Calculated properties

Cd2Sn2P3Sb [C2]; LDA; formation enthalpy: 0.0 eV atom⁻¹
Ti3In5 [Pmmm]; HSE06 (remark: without LO-TO splitting); maximum zone-center phonon frequency (no LO-TO splitting): 276 cm^-1
Zn<sub>2</sub>NaRbAs<sub>2</sub> [P-3m1]; PBEsol; bulk modulus B<sub>0</sub>: 36 GPa
brownmillerite In<sub>2</sub>Sr<sub>2</sub>O<sub>5</sub> [Ima2], [100] axis strained uniaxially by -0.8%; r²SCAN+D3(BJ)+SOC; E(ε) − E(0): 0.324 meV atom⁻¹; uniaxial stress σ (positive in tension): -0.841 GPa
AsP [P-3m1], pressure: 6 GPa; HSE06+D3(BJ) (remark: doubtful: the k-mesh, or the interpolation on it, may be too coarse); density of states within about 0.2 eV of the Fermi energy: 0.119 states/eV per atom
Cu<sub>3</sub>Ti<sub>2</sub>Hf [P-3m1]; MS-B86bl; total magnetic moment per atom: 0.5 μB per atom
RbNa<sub>2</sub>PS<sub>4</sub> [I-42m]; PBEsol; formation enthalpy: -0.9 eV atom⁻¹
Ti<sub>2</sub>HfS<sub>3</sub>Se<sub>3</sub> [P3m1]; rVV10; second-order elastic constant C<sub>33</sub>: 42.80 GPa; second-order elastic constant C<sub>44</sub>: 11.48 GPa; Hill-averaged Poisson ratio: 0.245
GaNi<sub>2</sub>Co [P4/mmm]; SevenNet-0 (machine-learned potential); average volume per atom: 11 Å³ per atom
Nb2MoRu9 [P-3m1]; PBEsol; theoretical E<sub>gap</sub>: 0.0 eV
Ga<sub>4</sub>Pt<sub>2</sub>MgSr [Amm2]; PET-OMat-S (machine-learned potential); average volume per atom: 20 Å³ per atom
SnCo<sub>3</sub>Fe<sub>2</sub> [P-3m1]; SevenNet-l3i5 (machine-learned potential) (remark: without LO-TO splitting); maximum zone-center phonon frequency (no LO-TO splitting): 257 cm^-1